compound, space group, system, functional, result
ZnAl₃, "Pm3̄m, cubic", "Ni_Al center, on 1 of 24 sublattice sites", PET-OMat-S (machine-learned potential), substitutional energy -0.76 eV
chromium tantalate (CrTaO₄), "I4₁md, tetragonal", "(110) face, film 4.6 angstroms in thickness", HSE06, ionization potential (IP) 7.84 eV